DFT results

| Compound | Method | Remark | Reaction energy from total electronic energies [eV] | Gibbs free energy of reaction at 200 °C and 1 bar partial pressure of each gas [eV] | Gibbs free energy of reaction at 300 °C and 1 bar partial pressure of each gas [eV] | Gibbs free energy of reaction at 400 °C and 1 bar partial pressure of each gas [eV] |
|---|---|---|---|---|---|---|
| the reaction IrCl(CO)3(g) + 1/6 (CH3)2NNH2(g) → Ir(s) + 1/3 HCN(g) + 3 CO(g) + HCl(g) | optB88-vdW//rev-vdW-DF2 | this method missed its lab check, putting depositions too far uphill | 2.44 | 0.10 | -0.33 | -0.76 |